Calculated properties

With r²SCAN, we obtain for an ordinary Si-Si bond with one extra S, near the interface of SiO2 with Si(001) (0.2 angstroms inside the SiO2 (amorphous) from interface 2) (remark: one site in one model; includes a wider rearrangement of the stack; not checked against measurements) a passivation reaction energy (negative if exothermic) exchanging atoms with orthorhombic S8 (Fermi level at mid-gap of Si) of 0.38 eV and a defect passivation reaction energy from H2S evolving H2, exothermic negative, EF at midgap of Si of 0.67 eV.